{"compound": "a-InGaZnO4 surface with an areal OH density of 6.9 × 10¹⁴ cm⁻²", "system": "reaction O-ZnMe* + H2O → O-Zn(OH)* + CH4 (co-reactant's ligand exchange; following O-H* + ZnMe2 → O-ZnMe* + CH4; the grafted Zn is bonded to two O of the surface), 1.16 nm² cell", "method": "r2SCAN+rVV10", "remark": "this method missed its lab check on barriers; a lower path may exist; one patch of a glass that a learned potential made; the barrier may be largely the molecule's release from another site", "activation barrier (from the adsorbed state) [eV]": 1.36, "transition-state energy (relative to the separated reactants) [eV]": 0.31, "reverse barrier (from the adsorbed products) [eV]": 1.02}
{"compound": "Sn at an Ti site in a-TiB2", "system": "mean over sites", "method": "RPBE on r2SCAN geometries", "remark": "not checked against measurements; a learned potential made the glass", "substitution energy (against bulk Sn and bulk Ti) [eV]": 4.16}
{"compound": "transition state in the aqueous oxidation of the Si-Si bond of Si(SiH3)3-SiH3 (a cluster model of silicon) by H2O2 with HCl", "system": "3 further explicit waters, etchant at 1 mol/L, its parts already together, one-step oxidation; at this point: 2 Si-O bonds form, Si-Si breaks, O-O breaks and 2 H transfers", "method": "ωB97M-V/SMD//B3LYP-D4", "Si-Si Wiberg bond order (bond to the leaving group)": 0.80, "intrinsic atomic orbital charge on the central Si [e]": -0.20, "intrinsic atomic orbital charge on the leaving Si [e]": 0.59, "Si-O Wiberg bond order (forming bond)": 0.12}
{"compound": "3C-SiC", "space_group": "F-43m", "system": "Cr on Si's site, 3C polytype, charge 0, spin 1, about Td symmetry, nucleus: Si with 4 C at 1.89 Å, 5.34 Å from the atom with the most spin, mean of 12 alike", "method": "r2SCAN on HSE06 geometries", "net spin on the atom (in its Voronoi cell) [electrons]": 0.000}